Calculated properties

r2SCAN+SOC predicts that Bi_As (9-fold site) in As4 Rh6 Sr1 (space group P-6m2, No. 187) (1 in 12) has a density of electronic states g(E) within roughly 0.4 eV on either side of the Fermi level of 0.474 states/eV per atom. HISS predicts that the Al2 Fe1 Mn1 (100) surface (space group I-4m2, No. 119) (7.2 Å film) (remark: doubtful: it includes the strain energy of another functional's geometry) has a surface formation energy of 1.54 J/m2. PBEsol+U+SOC gives Cr1 O5 P1 (space group P4/n, No. 85) an electron effective mass m* of 2.23 m_e. DFT (r2SCAN) gives the Er1 Si1 Ti1 (001) surface (space group P4/nmm, No. 129) (7.5 Å film) (remark: doubtful: the cell isn't fully relaxed) a density of electronic states g(E) within roughly 0.2 eV on either side of the Fermi level of 2.011 states/eV per atom, a near-E_F spin polarization of -87.14 % and a maximum site-projected spin moment of 2.611 μ_B. optPBE-vdW gives a neutral Co vacancy in YMnCo4 (space group F-43m) (24-atom cell, from the pure elements) (remark: doubtful: it includes the strain energy of another functional's geometry) a formation enthalpy of 1.39 eV. PET-OMat-S (machine-learned potential) gives the Pd3 Zr1 (100) surface (space group I4/mmm, No. 139) (5.9 Å film) a surface formation energy of 1.78 J/m2. hybrid DFT (HSE06) predicts that the (110) surface of AgZn2Ga (space group P4/mmm) (9.6 Å film) has a theoretical E_gap of 0.00 eV. DFT (r2SCAN) gives TaMo3 (space group C2/m) an atomic volume of 16.1 Å3/atom. HISS predicts that Na_Cu (site 2 of 2) in As1 Cu3 Se4 (space group I-42m, No. 121) (1 in 15) has a density of electronic states g(E) within roughly 0.4 eV on either side of the Fermi level of 0.005 states/eV per atom. DFT (PBEsol) gives PdAu2Al6 (space group Immm) an incompressibility of 116 GPa. hybrid DFT (HSE06) gives P_O (site 4 of 8) in ordered Hf0.75Ti0.25O2 (space group Pm, No. 6) (1 in 32) a theoretical largest energy gap near the Fermi level of 1.234 eV, a theoretical energy of the lowest unoccupied state relative to the highest occupied state of 1.234 eV, a total spin moment per cell of 1 μ_B and a maximum site-projected spin moment of 0.359 μ_B. hybrid DFT (HSE06) predicts that the Be2 N2 Sr1 (100) surface (space group I4/mcm, No. 140) (11.2 Å film) has a VBM depth below vacuum of 5.29 eV. DFT (r2SCAN) gives ZrPbO4 (space group I41md) a formation energy from the elements of -2.34 eV atom⁻¹. EAM (force field) gives the Au1 Fe1 Pt2 (11-20) surface (space group R-3m, No. 166) (5.5 Å film) a surface formation energy of 2.06 J/m2. BEEF-vdW predicts that a sheet of VSnS4 (space group Pmn21) (1 layer) has a density of electronic states g(E) within roughly 0.2 eV on either side of the Fermi level of 0.388 states/eV per atom, a near-E_F spin polarization of 85.50 % and a maximum site-projected spin moment of 1.039 μ_B. hybrid DFT (HSE06) predicts that As2 Ba2 Mg1 (space group Cmc2_1, No. 36) has a theoretical largest energy gap near the Fermi level of 1.506 eV and a theoretical energy of the lowest unoccupied state relative to the highest occupied state of 1.506 eV. DFT (PBEsol) gives B1 Co1 N1 Sc1 (space group P4/nmm, No. 129) an atomic volume of 9.8 Å3/atom. DFT (PBEsol) predicts that the Ge1 Ir1 Pr1 (010) surface (space group Pnma, No. 62) (4.4 Å film) has a density of electronic states g(E) within roughly 0.2 eV on either side of the Fermi level of 2.575 states/eV per atom and a near-E_F spin polarization of 75.75 %. hybrid DFT (HSE06) predicts that the Hf1 Si2 Ta1 W2 (110) surface (space group Fmm2, No. 42) (4.4 Å film) has a theoretical E_gap of 0.00 eV. r2SCAN+SOC gives Ag1 Ga6 Sr1 (space group P4/mmm, No. 123) an atomic volume of 20.2 Å3/atom. PBEsol+U gives Ru_Mo in scheelite-type calcium molybdenum oxide (space group I4_1/a, No. 88) (1 in 4) a total spin moment per cell of 2 μ_B and a maximum site-projected spin moment of 1.028 μ_B. DFT (PBEsol) predicts that Bi substituting for Ca (9-fold site) in Ca3Mg2Cu2As4 (space group P-3m1) (1 in 9) has a ΔE_sub of 3.56 eV. hybrid DFT (HSE06) gives the Cu5 Rh1 (10-10) surface (space group R32, No. 155) (7.6 Å film) a theoretical E_gap of 0.00 eV. r2SCAN+rVV10 predicts that Hg_Ga in orthorhombic lanthanum gallium oxide (space group Pnma, No. 62) (1 in 8) (remark: doubtful: it includes the strain energy of another functional's geometry) has a ΔE_sub of 6.97 eV.